Simulation summary

polar orthorhombic (Pca21) Hf0.5Zr0.5O2 with Ga on 6.25% of the cation sites and compensating vacancies on 1.56% of the O sites, (001) film at -3% biaxial strain, one quasi-random Hf15Zr15Ga2O63 cell, lowest unconstrained path found for polarization reversal in 32 formula units; HSE06 on r2SCAN+rVV10 geometries; theoretical band gap (at the transition state): 5.16 eV
Rh in Fm-3m, no. 225, tin on a rhodium site at a coherent twin boundary (CTB) on (111); RPBE on r2SCAN geometries (remark: not checked against measurements); segregation energy (on the site nearest the fault plane, negative if bound): -0.040 eV; segregation energy (on the lowest site near the fault, negative if bound): -0.045 eV
substrate-free film of 6 cation layers cut parallel to (001) from crystalline GeO2 of the α-PbO2 structure type (Pbcn), indexed with a = 4.3 Å, b = 5.3 Å, c = 4.8 Å, no adsorbates; PBEsol on r2SCAN+rVV10 geometries (remark: not checked against measurements); surface energy (mean of both faces): 1.41 J/m²; energy relative to the bulk rutile (P42/mnm) phase: 434.0 meV per cation; energy of the crystal that it was cut from relative to the bulk rutile (P42/mnm) phase: 98.0 meV per cation; magnitude of the difference between its faces' vacuum levels: 0.00 eV
Hf2Si2O5N2 in non-crystalline form, reaction Hf-N + H2O → Hf-OH + H-N of one molecule with one Hf-N bond, for a representative 2.12 Å Hf–N bond, attacked Hf coordinated by 3 O and 2 N, leaving N by 1 Si and 2 Hf at 99° and 135° to the bond; rev-vdW-DF2 on r2SCAN+rVV10 geometries (remark: barely checked against measurements; a learned potential made the glass; probably about 0.2 eV too low, to judge by coupled cluster on molecules; the search is unsure in glasses with a metal; the attacked bond doesn't fully break); transition-state energy (relative to the free gas and the empty glass): 0.82 eV; activation barrier (from the molecule's lowest state beside the bond): 0.42 eV
W(CO)6 on the fluorinated (001) surface of monoclinic HfO2 carrying 7.6 bridging F atoms per nm², undissociated, 0.95 molecules/nm²; r2SCAN+rVV10 (remark: one of several forms of this termination; the surface is metastable, as it has a lower form); shortest bond from adsorbate O to surface Hf: 2.50 Å; largest change in W-C bond length on adsorption: -0.024 Å; largest change in C-O bond length on adsorption: 0.012 Å
Ta2N in P-31m, no. 162, H_i, another low-lying interstitial site, hydrogen adjacent to 6 tantalum and 2 nitrogen atoms, 2.14 Å from the nearest tantalum position in the perfect crystal; PBEsol on rescaled r2SCAN geometries (remark: not checked against measurements); relative energy (above r2SCAN's most stable site, which has H next to 6 Ta and 2 N; without zero-point energy): 0.06 eV
gaseous AlH(SH)⁻, singlet, anion of: hydrido(sulfanyl)aluminium; ωB97X-D3(BJ); zero-point energy: 0.392 eV
bixbyite In2O3 in Ia-3, N on O's site, charge +3, spin 1, about C1 symmetry, nucleus: O with 1 N at 1.26 Å and 1 In at 2.37 Å, 1.26 Å from the atom with the most spin; HSE06; net p spin on the atom (in its PAW sphere): 0.469 electrons
Si(100)-(2×1):H with one H per dimer atom, etch step (*Si)2(*SiH)SnH + HCl(g) → (*Si)2SnHCl + *SiH2 (HCl breaking the Sn-Si dimer bond; Sn in place of the reacting Si atom), periodic slab with a lateral area of 1.18 nm²; RPBE//r2SCAN+rVV10 (remark: r2SCAN+rVV10 missed its lab check on barriers); activation barrier (from the adsorbed state): 1.34 eV; transition-state energy (relative to the separated reactants): 1.41 eV; reverse barrier: 1.59 eV; overall barrier (largest rise from any state to a later one): 1.41 eV
amorphous Al2O3 with 7.2 OH/nm², reaction O-H* + Hf(NMe2)4 → O-Hf(NMe2)3* + HNMe2 (Hf(NMe2)4 = tetrakis(dimethylamido)hafnium) at a full inhibitor layer of acetic acid (bound by AcOH + OH* → C2H3O2* + H2O; 5.4 per nm²), less one molecule per cell,, 1.11 nm² supercell, gas pressure 10 Pa; transition-state theory on ωB97M-V//r2SCAN+rVV10 (remark: not checked against measurements; from a constrained structure, not a true saddle; one patch of a glass that a learned potential made; the reference layer relaxed to a lower form; the slab has a lower form; with estimated vibrations); log10 of the rate constant of the reaction from the adsorbed state in s⁻¹ (250 °C): -6.1
rutile TiO2 supercell (8 formula units) with 1 Al substituting for Ti and 1 F for O, most stable configuration found, (101)-oriented film pseudomorphic on RuO2, P1 symmetry; r2SCAN+rVV10 (remark: not checked against measurements; for one orientation of the dopants); strain energy relative to the stress-free cell: 9.6 meV per formula unit; mean in-plane stress (positive if tensile): -3.7 GPa; strain imposed on the film's plane through the basal lattice constant (positive if tensile): -2.29 %; strain imposed on the film's plane through lattice constant c (positive if tensile): 5.54 %
otherwise hydrogen-terminated 4H-SiC(0001) surface with steps one bilayer high, reaction N2(g) → N2* (addition to dangling bonds; one N atom bonds to each site) at two neighbouring atoms of a step's edge (bare C and bare C), 2.62 nm² slab cell; RPBE//r2SCAN+rVV10 (remark: not checked against measurements); adsorption energy before reaction (negative if bound): 0.06 eV; reaction energy (from the separated reactants to the product): 1.00 eV
Cu5Pd5B2 in F-43m, no. 216, DFT-r2SCAN optimised crystal structure; r2SCAN + Boltzmann transport with a constant relaxation time (remark: this method missed its lab check on Hall coefficients for a constant mean free path; may not be converged); ordinary weak-field Hall coefficient at 295 K (negative if electron-like): -3.98 ×10⁻¹⁰ m³/C
the gas-phase oxidative addition Pt(CH3)2(CO)2 + NH3 → PtH(CH3)2(NH2)(CO)2; ωB97X-D3(BJ); N-H distance (broken bond, in the product): 2.57 Å; N-H Mayer bond order (broken bond, in the product): 0.02; Pt-N distance (new bond in the product): 2.03 Å; Pt-N Mayer bond order (new bond in the product): 0.86; Pt-H distance (new bond in the product): 1.63 Å; Pt-H Mayer bond order (new bond in the product): 0.75
antiperovskite InLa3N in Pm-3m, no. 221, DFT-r2SCAN optimised crystal structure; LAK + Boltzmann transport with a constant mean free path (remark: the same calculation in r2SCAN missed its lab check; without dispersion, so weakly bound layers or chains may lie too far apart); apparent carrier density from the size of the mean Hall coefficient at 295 K: 1.27 ×10²² cm⁻³; Hall mobility at 295 K per nm of mean free path: 1.91 cm²/(V s)
gas-phase ion-pair formation e⁻ + Ru(cod)(CO) → Ru(CO)⁻ + cod⁺ + e⁻, cod: 1,5-cyclooctadiene; r2SCAN-D4//ωB97X-D3(BJ) (remark: not checked against measurements); thermochemical threshold energy at 0 K: 9.97 eV